pyrochlore Nd2Ir2O7, (001)-plane biaxial strain: +1.5% by SevenNet-l3i5 (machine-learned potential) → strain energy 4.790 meV atom⁻¹, direction-averaged in-plane stress σ_ip (positive for tension) 3.912 GPa